crystal & space group & theory & mean distance from the Ta site to its 14 nearest neighbours [Å] \\
\hline
TaAg2In & P2/m & PBEsol & 3.025 \\